Simulation summary

formula	system	theory	remark	result
clean m-HfO2(001)	O atom (bonded to C, and to 2 Hf of the surface) of intact adsorbed hexafluoroacetylacetone (enol), adsorbed at a surface density of 0.95 × 10¹⁴ per cm²	PBEsol ΔSCF on r2SCAN+rVV10 geometries	its lab check passed, but had no case like this; the surface is metastable, as it has a lower form; at best metastable, as a reacted form is lower; a bond of the surface opens	E_B(O 1s) (adsorbate-free surface E_vac = 0, calibrated to one experimental line) 538.01 eV; XPS chemical shift of O 1s from the substrate component 1.83 eV
bare InP(110)	O atom (in O3Ru; bonded to Ru, and to P and In of the surface) of reacted RuO4 (split into O3Ru (on In and P) and O (on In and P)), coverage 0.68 per nm²	HSE06 ΔSCF on r2SCAN+rVV10 geometries	its lab check passed, but had no case like this; other products may be lower	E_B(O 1s) (adsorbate-free surface E_vac = 0, calibrated to one experimental line) 536.46 eV
hydroxylated wurtzite ZnO(0001), with 5.6 bridging OH per nm²	surface O atom (bonded to H and Zn, and to Al of the adsorbate; 0.6 Å above the adsorbate-free surface's top heavy atom; one of 2 alike) beside intact adsorbed AlCl3, coverage 0.92 per nm²	HSE06 ΔSCF on r2SCAN+rVV10 geometries	its lab check passed, but had no case like this; the slab has an unscreened polarization field; partly dissociated, with a bond stretched by over 18%; the slab's own field lowers the top's lines by roughly 0.2 eV against the substrate's; at best metastable, as a reacted form is lower; a bond of the surface opens	E_B(O 1s) (adsorbate-free surface E_vac = 0, calibrated to one experimental line) 535.28 eV; XPS chemical shift of O 1s from the substrate component 2.16 eV
Ge(100)-(2×1):H with H–Ge–Ge–H dimers	O atom (bonded to 2 Ge of the surface) of reacted RuO4 (split into GeHO3Ru (with GeH from the slab, on Ge) and O (on Ge)), adsorbed at a surface density of 0.78 × 10¹⁴ per cm²	r2SCAN ΔSCF on r2SCAN+rVV10 geometries	its lab check passed, but had no case like this; other products may be lower	E_B(O 1s) (adsorbate-free surface E_vac = 0, calibrated to one experimental line) 534.36 eV
bare monoclinic ZrO2(-111)	surface O atom (bonded to 3 Zr, and to Ti of the adsorbate; 0.4 Å below the adsorbate-free surface's top heavy atom) beside intact adsorbed Ti(NMe2)4, coverage 0.75 per nm²	HSE06 ΔSCF on r2SCAN+rVV10 geometries	its lab check passed, but had no case like this	E_B(O 1s) (adsorbate-free surface E_vac = 0, calibrated to one experimental line) 534.92 eV; XPS chemical shift of O 1s from the substrate component -0.26 eV
bixbyite-phase In2O3(111) after hydroxylation, with 3.4 OH/nm² in bridging positions	surface O atom (bonded to H and In, and to In of the adsorbate; accepting an H bond from O, donating an H bond to O; 0.9 Å above the adsorbate-free surface's top heavy atom) beside the adsorbed product of the step O-InMe2* + O3 → O-InMe(CH2-OOOH)* (earlier: InMe3 binds at O-H and loses Me as CH4), adsorbed at a surface density of 0.56 × 10¹⁴ per cm²	PBEsol ΔSCF on r2SCAN+rVV10 geometries	its lab check passed, but had no case like this; the product may have lower forms	E_B(O 1s) (adsorbate-free surface E_vac = 0, calibrated to one experimental line) 536.02 eV; XPS chemical shift of O 1s from the substrate component 1.97 eV
α-cristobalite SiO2(101) with 4.9 Si-H groups per nm²	O atom (in C5H9O2; bonded to C, and to Si of the surface; accepting an H bond from O) of reacted acetylacetone (enol) (turned into C5H9O2 (with H from the slab, on Si)), adsorbed at a surface density of 0.61 × 10¹⁴ per cm²	PBEsol ΔSCF on r2SCAN+rVV10 geometries	its lab check passed, but had no case like this; other products may be lower	E_B(O 1s) (adsorbate-free surface E_vac = 0, calibrated to one experimental line) 537.62 eV; XPS chemical shift of O 1s from the substrate component -0.08 eV
bare Ta(110)	O atom (bonded to C, and to 3 Ta of the surface) of intact adsorbed acetic acid, coverage 0.81 per nm²	r2SCAN ΔSCF on r2SCAN+rVV10 geometries	at best metastable, as a reacted form is lower	binding energy of the O 1s photoemission line (zero at the Fermi level, calibrated using one measured line) 532.13 eV
bare 4H-SiC(11-20)	O atom (bonded to H and C, and to Si of the surface) of intact adsorbed MeOH, coverage 0.93 per nm²	PBEsol ΔSCF on r2SCAN+rVV10 geometries	at best metastable, as a reacted form is lower	E_B(O 1s) (adsorbate-free surface E_vac = 0, calibrated to one experimental line) 539.24 eV
amorphous Al2O3 surface with OH at an areal density of 7.2 nm⁻²	O atom (bonded to C and Hf; O-C 1.42 Å, O-Hf 1.94 Å) of intact adsorbed Hf(OtBu)4, adsorbed at a surface density of 0.45 × 10¹⁴ per cm²	PBEsol ΔSCF on r2SCAN+rVV10 geometries	its lab check passed, but had no case like this; one small patch, and a learned potential made the glass; the surface is metastable, as it has a lower form; partly dissociated, with a bond stretched by over 18%; a bond of the surface opens	E_B(O 1s) (adsorbate-free surface E_vac = 0, calibrated to one experimental line) 536.10 eV; XPS chemical shift of O 1s from the substrate component 0.06 eV
bixbyite-phase Y2O3(111) after hydroxylation, with 3.1 OH/nm² in bridging positions	O atom (in C5HF6O2; bonded to C, and to Y of the surface; one of 2 alike) of reacted hexafluoroacetylacetone (enol) (split into C5HF6O2 (on Y) and H (on O)), adsorbed at a surface density of 0.52 × 10¹⁴ per cm²	HSE06 ΔSCF on r2SCAN+rVV10 geometries	its lab check passed, but had no case like this; other products may be lower; less sure, as electrons probably drifted into a level that the hole pulls down	E_B(O 1s) (adsorbate-free surface E_vac = 0, calibrated to one experimental line) 536.20 eV; XPS chemical shift of O 1s from the substrate component 3.39 eV
bare hexagonal La2O3(0001)	surface O atom (bonded to O and 3 La; 1.4 Å below the adsorbate-free surface's top heavy atom) beside reacted ClF3 (split into ClF (on La) and 2 × F (on La)), coverage 0.83 per nm²	r2SCAN ΔSCF on r2SCAN+rVV10 geometries	its lab check passed, but had no case like this; other products may be lower; a little less sure, as it converged slowly	E_B(O 1s) (adsorbate-free surface E_vac = 0, calibrated to one experimental line) 536.15 eV